Al6Re (Cmcm, orthorhombic) (stoichiometric composition) was studied in RPBE + transition-state theory with r2SCAN vibrations (remark: the same calculation in r2SCAN missed its lab check on diffusion in compounds; a lower path may exist), where its Arrhenius activation energy at 300 °C of the net-transport (not tracer) diffusivity of Al (along c) equals 1.48 eV, its log10 of the net-transport (not tracer) diffusivity of Al in cm²/s at 100 °C (along c) equals -22.1, its log10 of the net-transport (not tracer) diffusivity of Al in cm²/s at 300 °C (along c) equals -15.1 and its log10 of the net-transport (not tracer) diffusivity of Al in cm²/s at 400 °C (along c) equals -13.2.